Simulation summary

With r2SCAN+rVV10, we obtain for monoclinic SrLa4Se5 in C2/m, #12 a λ at the reflectance dip of 410 nm and a dip reflectance of 8 %.
Calculations on tetragonal LaMg6Ga2 in P4/mmm, #123 with r²SCAN yield a λ at the reflectance dip of 670 nm and a dip reflectance of 68 %.
With r2SCAN+rVV10, we obtain for tetragonal C8H4CuN4NiS4 in P4_2/mmc, #131 a λ at the reflectance dip of 590 nm and a dip reflectance of 8 %.
Calculations on Y4SnSb3 in Pm-3m with r2SCAN+rVV10 yield a λ at the reflectance dip of 540 nm and a dip reflectance of 33 %.